When ScPdCuAu [F-43m] is calculated with r2SCAN, the average atomic basin volume of scandium from Bader analysis is 9.9 Å³, the average atomic basin volume of palladium from Bader analysis is 19.3 Å³, the average atomic basin volume of copper from Bader analysis is 13.0 Å³ and the average atomic basin volume of gold from Bader analysis is 22.0 Å³. When Li4Cu3MnO8 [R-3m] is calculated with r²SCAN+U, the average atomic basin volume of lithium from Bader analysis is 2.9 Å³, the average atomic basin volume of copper from Bader analysis is 7.9 Å³, the average atomic basin volume of manganese from Bader analysis is 6.5 Å³ and the average atomic basin volume of oxygen from Bader analysis is 12.0 Å³. We ran r2SCAN on BiCu2O4 [I41/a] and found that its average atomic basin volume of bismuth from Bader analysis is 16.3 Å³, its average atomic basin volume of copper from Bader analysis is 9.5 Å³ and its average atomic basin volume of oxygen from Bader analysis is 11.4 Å³. When Hf3TiN4 [R-3m] is calculated with r2SCAN, the average atomic basin volume of hafnium from Bader analysis is 10.9 Å³, the average atomic basin volume of titanium from Bader analysis is 8.4 Å³ and the average atomic basin volume of nitrogen from Bader analysis is 11.9 Å³. When NaGe3SbTe5 [R3m] is calculated with r²SCAN+rVV10, the average atomic basin volume of sodium from Bader analysis is 10.2 Å³, the average atomic basin volume of germanium from Bader analysis is 20.7 Å³, the average atomic basin volume of antimony from Bader analysis is 24.7 Å³ and the average atomic basin volume of tellurium from Bader analysis is 37.5 Å³. We ran r²SCAN+U on AcFeHfO5 [C2/c] and found that its average atomic basin volume of iron from Bader analysis is 9.8 Å³, its average atomic basin volume of actinium from Bader analysis is 22.0 Å³, its average atomic basin volume of hafnium from Bader analysis is 9.9 Å³ and its average atomic basin volume of oxygen from Bader analysis is 15.1 Å³. We ran r2SCAN on Mg3TiPt4 [Pmma] and found that its average atomic basin volume of magnesium from Bader analysis is 5.1 Å³, its average atomic basin volume of titanium from Bader analysis is 9.5 Å³ and its average atomic basin volume of platinum from Bader analysis is 24.8 Å³. We ran r2SCAN on Ba2Sr3InAl5 [P-6m2] and found that its average atomic basin volume of barium from Bader analysis is 28.8 Å³, its average atomic basin volume of strontium from Bader analysis is 24.7 Å³, its average atomic basin volume of indium from Bader analysis is 64.9 Å³ and its average atomic basin volume of aluminum from Bader analysis is 28.9 Å³. When Y4MnIn [C2/m] is calculated with r2SCAN, the average atomic basin volume of yttrium from Bader analysis is 22.4 Å³, the average atomic basin volume of manganese from Bader analysis is 31.0 Å³ and the average atomic basin volume of indium from Bader analysis is 47.7 Å³. When ZrNi15Ge4 [P4/mmm] is calculated with r2SCAN, the average atomic basin volume of zirconium from Bader analysis is 11.7 Å³, the average atomic basin volume of nickel from Bader analysis is 11.1 Å³ and the average atomic basin volume of germanium from Bader analysis is 12.5 Å³. When Sc6Pd5Pt [Immm] is calculated with r2SCAN, the average atomic basin volume of scandium from Bader analysis is 10.7 Å³, the average atomic basin volume of palladium from Bader analysis is 24.4 Å³ and the average atomic basin volume of platinum from Bader analysis is 27.4 Å³. When Ru2NbAl [P4/mmm] is calculated with r2SCAN, the average atomic basin volume of ruthenium from Bader analysis is 20.0 Å³, the average atomic basin volume of niobium from Bader analysis is 12.2 Å³ and the average atomic basin volume of aluminum from Bader analysis is 6.0 Å³. We ran r²SCAN+rVV10 on SrCaY4S8 [R3m] and found that its average atomic basin volume of strontium from Bader analysis is 18.0 Å³, its average atomic basin volume of calcium from Bader analysis is 15.8 Å³, its average atomic basin volume of yttrium from Bader analysis is 15.5 Å³ and its average atomic basin volume of sulfur from Bader analysis is 35.9 Å³. We ran r2SCAN on MnPt9Zn2 [P4/mmm] and found that its average atomic basin volume of manganese from Bader analysis is 9.5 Å³, its average atomic basin volume of platinum from Bader analysis is 16.5 Å³ and its average atomic basin volume of zinc from Bader analysis is 9.7 Å³. We ran r2SCAN on Ba2MgIn3Ge4 [P-4m2] and found that its average atomic basin volume of barium from Bader analysis is 28.6 Å³, its average atomic basin volume of magnesium from Bader analysis is 8.8 Å³, its average atomic basin volume of indium from Bader analysis is 25.0 Å³ and its average atomic basin volume of germanium from Bader analysis is 31.2 Å³. When ErCoIn5 [P4/mmm] is calculated with r2SCAN, the average atomic basin volume of erbium from Bader analysis is 17.2 Å³, the average atomic basin volume of cobalt from Bader analysis is 15.6 Å³ and the average atomic basin volume of indium from Bader analysis is 23.8 Å³.